DFT results

Formula; Symmetry; System; measured; Method; Ionization potential [eV]
orthorhombic MoWO6; Pmn21, #31; ultrathin sheet, 2-layer-thick film; -; DFT (LDA); 8.72
(100)-oriented orthorhombic GaIn2NAs2 surface; Imm2, #44; t_film = 7.8 Å; -; DFT-PBE; 4.91
(001)-oriented alpha-sodium metavanadate surface; C2/c, #15; t_film = 8.3 Å; -; DFT-PBEsol; 6.93
(11-20)-oriented 2H-silicon carbide surface; -; d_slab = 9.2 Å, hydrogen termination; -; DFT-PBEsol; 5.08
orthorhombic HfZrO4 (HZO); Pmmn, #59; (100) surface plane, t_film = 7.2 Å; -; r2SCAN+D3(BJ); 6.11
monoclinic In2TeSe; Cm, #8; ultrathin sheet, 1 monolayer; -; HSE06@PBE; 6.03
orthorhombic Nb2O5 (niobium pentoxide); Pmmn, #59; (010) surface plane, t_film = 19.3 Å; Nb2O5 (phase not stated): ionisation energy 7.79 eV; DFT-PBEsol; 5.80
(100)-oriented tetragonal hafnium oxide surface; -; t_film = 5.3 Å; -; DFT (LDA); 5.04